Simulation summary

HSE06 on r²SCAN geometries gives heavily doped β-Ga2O3 (C2/m) in which Zr occupies 2.5% of the Ga positions (N_Zr = 9.5×10²⁰ cm⁻³) (neutral impurity under periodic boundary conditions, site surrounded by 6 O, cell held at the undoped r2SCAN lattice, without spin-orbit coupling) (remark: not checked against measurements) a mean energy of the Zr d level in the conduction band (above the valence band edge) of 6.43 eV, a bottom of the Zr d level in the conduction band (above the valence band edge) of 6.13 eV, a top of the Zr d level in the conduction band (above the valence band edge) of 6.80 eV, a filling of the Zr d level in the conduction band of 0.0 % and a share on Zr of the Zr d level in the conduction band of 58 %.